α-quartz SiO2(0001) surface at a geminal hydroxyl coverage of 9.7 nm⁻², C atom (bonded to 3 H and Ga; one of 3 alike) of intact adsorbed GaMe3, adsorbed at a surface density of 0.70 × 10¹⁴ per cm² | HSE06 ΔSCF on r²SCAN+rVV10 geometries (remark: its lab check passed, but had no case like this) | carbon 1s ionisation energy referred to the adsorbate-free surface's vacuum level after calibration against a single measured line 288.73 eV